crystal & space group & case & method & result \\
\hline
GaN & P63mc & recoiling Ga atom, wurtzite structure, bonded to 4 N, 192-atom cell at 0 K, kicked about 3° off [10-10], 59° from pointing at a bonded neighbour, on a line that passes 0.6 Å from the N atom 3.7 Å ahead, one trajectory after a recoil of 51.4 eV & r2SCAN molecular dynamics & PKA displacement magnitude Δr(t = 651.57 fs) 3.84 Å \\
Sb$_{2}$Te$_{3}$ (antimony tritelluride) & - & primary Te recoil, tetradymite structure, bonded to 6 Sb, 140-atom cell at 0 K, at r2SCAN+rVV10's lattice, kicked about 3° off [11-20], 45° from pointing at a bonded neighbour, on a line that passes 0.2 Å from the Te atom 4.3 Å ahead, one trajectory after a recoil of 22.6 eV & r2SCAN molecular dynamics & PKA displacement magnitude Δr(t = 78.05 fs) 2.70 Å; PKA displacement magnitude Δr(t = 116.8 fs) 2.79 Å; PKA displacement magnitude Δr(t = 177.56 fs) 2.96 Å; PKA displacement magnitude Δr(t = 267.11 fs) 3.09 Å; PKA displacement magnitude Δr(t = 394.61 fs) 3.40 Å; PKA displacement magnitude Δr(t = 589.61 fs) 4.03 Å \\
AlSb (aluminium antimonide) & F-43m & primary Sb recoil, bonded to 4 Al, 144-atom cell at 0 K, kicked about 3° off [-1-1-1], 3° from pointing at a bonded neighbour, on a line that passes 0.1 Å from the Al atom 2.7 Å ahead, one trajectory after a recoil of 10.9 eV & r2SCAN molecular dynamics & PKA displacement magnitude Δr(t = 76.98 fs) 1.70 Å; PKA displacement magnitude Δr(t = 113.46 fs) 1.90 Å; PKA displacement magnitude Δr(t = 170.18 fs) 1.93 Å; PKA displacement magnitude Δr(t = 257.84 fs) 1.52 Å; PKA displacement magnitude Δr(t = 384.45 fs) 0.07 Å; PKA displacement magnitude Δr(t = 574.37 fs) 1.45 Å \\